Computed values

At the PBEsol+DMFT level, TiAg2Al (P4/mmm) shows a largest lasting magnetic moment of any d shell in the paramagnetic regime of 0.641 μ_B, an instantaneous d-shell moment (maximum over sites) of 1.774 μ_B and a ratio of the quasiparticle effective mass to the band mass of 1.562.
At the HISS level, NiAg7 (Fm-3m) shows a V/N of 17 A^3/atom.
At the DFT-PBEsol level, Co2PtSiGe (Amm2) (pressure: 6 GPa) shows a lattice parameter along the a axis of 5.069 Å, a lattice parameter b of 3.403 Å, a c-axis length of 7.767 Å, a crystallographic density Dx of 10.26 g/cm^3, a nearest-neighbor distance averaged over all atoms of 2.344 Å and a minimum first-shell distance around Co of 2.286 Å.
According to DFT (r2SCAN), Mo5Sb4 (I4/m) has a formation energy of 0.1 eV atom⁻¹.
According to DFT (r2SCAN), Sc3Pb7 (Cmmm) has a lowest zone-centre optic mode frequency (negative when imaginary) of 23.28 cm-1.
At the SevenNet-l3i5 (machine-learned potential) level, Cs3NaO8 (C2/m) (remark: without LO-TO splitting) shows a highest-frequency Γ mode without LO–TO splitting of 1159 cm-1.
According to PET-OMat-S (machine-learned potential), tristrontium diarsenide (P-3m1) (remark: doubtful: it relaxed to a cell whose proportions differ from the given one's by over 8%) has a lowest zone-centre optic mode frequency (negative when imaginary) of 78.38 cm-1.
At the DFT-PBEsol level, Pb3Si4C5 (P3m1) shows a density of states within about 0.4 eV of the Fermi energy of 0.280 states/eV per atom.
According to r²SCAN+D3(BJ), Nb2ZrSeTe5 (P3m1) (+2.4% (0001) biaxial strain) has a density of states within about 0.2 eV of the Fermi energy of 0.657 states/eV per atom and a ⟨σ∥⟩ (tension positive) of 2.305 GPa.
At the DFT (r2SCAN) level, Co2AgNi5 (P2) (-0.75% (001) biaxial strain) shows a density of states within about 0.2 eV of the Fermi energy of 0.945 states/eV per atom, a DOS spin polarization near EF of -71.72 %, a max. atomic spin moment ms of 1.999 μ_B, an energy difference ΔE with respect to the unstrained lattice of 1.799 meV/atom and a ⟨σ∥⟩ (tension positive) of -3.091 GPa.
According to vdW-DF-C09, TiRuAl2 (F-43m) (+2.25% biaxial strain in the (111) plane, other dimensions held) has a calculated energy band gap of 0.3 eV.
At the r²SCAN+rVV10+SOC level, LiSc2BiO6 (R3) (-2.25% (0001) biaxial strain) shows an orientationally averaged effective hole mass (harmonic average) of 1.857 m₀, an energy difference ΔE with respect to the unstrained lattice of 10.52 meV/atom and a ⟨σ∥⟩ (tension positive) of -6.484 GPa.
At the r²SCAN+rVV10 level, Ag2TcF6 (P-3m1) (in the unit cell of Na2TcF6) (remark: doubtful: the average over energy may be far from the value at the Fermi level itself, and can even change the other way) shows a density of states within about 0.2 eV of the Fermi energy of 1.616 states/eV per atom.
According to DFT-PBEsol, Sr4Ga6O12S (I-43m) has a VRH Poisson's ratio of 0.397, a longitudinal wave velocity of the polycrystalline aggregate of 5.212 km/s, an aggregate shear-wave velocity VS of 2.153 km/s and a θD from elastic constants of 274.3 K.
As measured, V3Pb (A15, Pm-3n) has a band gap of 0 eV (a metal, no gap). At the HISS+SOC level, V3Pb (Cmcm) shows a calculated energy band gap of 0.0 eV.
According to DFT-PBEsol, Ca5PdCd4 (P4/mmm) has a single-crystal elastic constant C44 of 24.79 GPa, a VRH Poisson's ratio of 0.327, a longitudinal wave velocity of the polycrystalline aggregate of 3.498 km/s, an aggregate shear-wave velocity VS of 1.772 km/s and a θD from elastic constants of 201.0 K.
At the DFT-PBEsol level, Au2ZnSiSe4 (Pmn2_1) shows a V/N of 23 A^3/atom.
According to DFT (r2SCAN), Zn3Al2S5Se (R3) ((0001) in-plane biaxial strain of +3%, no out-of-plane cell relaxation) has a calculated Eg (direct) of 2.613 eV.
According to hybrid DFT (HSE06), ZnSb2SeSCl2 (Cm) has a calculated Eg (direct) of 2.033 eV, an orientationally averaged effective hole mass (harmonic average) of 0.773 m₀ and a median photon energy hν for optical transitions of 4.882 eV.
At the HSE06+D3(BJ) level, InB7P6As2 (P3m1) ((0001) in-plane biaxial strain of +1.6%, no out-of-plane cell relaxation) shows a density of states within about 0.4 eV of the Fermi energy of 0.073 states/eV per atom.
According to HSE06@PBE, Ba2ZnN2 (I4/mmm) has a calculated Eg (direct) of 1.401 eV.
According to TASK, FePdCu2 (I-4m2) has a magnetization M of 0.9 μ_B/atom.
At the DFT (r2SCAN) level, Zn4O3Se (I-42m) shows a V/N of 14 A^3/atom.
According to PET-MAD-S 1.6 (machine-learned potential), BaLa2O4 (Cmcm) (ε = +1.5% along [100], all other strain components zero) has an energy difference ΔE with respect to the unstrained lattice of 2.312 meV/atom and a σ (uniaxial, tension positive) of 2.632 GPa.
At the rVV10 level, CF2OS (P2_1/c) shows a B0 of 11 GPa.
According to optB86b-vdW, CoPtNi2Si4 (Amm2) (Amm2 order with 60% unlike pairs) (remark: doubtful: it includes the strain energy of another functional's geometry) has a ΔE relative to the I4mm ordered structure (100% unlike pairs) of -0.044 meV/atom.
According to DFT-PBEsol, Fe4CoPt3 (P4/mmm) has a formation energy of -0.1 eV atom⁻¹.
At the MGGAC level, HgTcF6 (C2/m) (remark: doubtful: the average over energy may be far from the value at the Fermi level itself, and can even change the other way) shows a density of states within about 0.2 eV of the Fermi energy of 0.977 states/eV per atom.
According to hybrid DFT (HSE06), SrAgAs (P63/mmc) has a calculated energy band gap of 0.3 eV.
According to vdW-DF-C09, TiAg2Pt (P4/mmm) (remark: doubtful: it includes the strain energy of another functional's geometry) has a formation energy of -0.2 eV atom⁻¹.
At the CHGNet 0.3.0 (machine-learned potential) level, BaTa4C6 (P4/mmm) (+1% axial strain in the [110] direction) shows a V/N of 15 A^3/atom.
According to DFT-PBEsol, CaLi2Ga (Fm-3m) has a lowest zone-centre optic mode frequency (negative when imaginary) of 130.5 cm-1.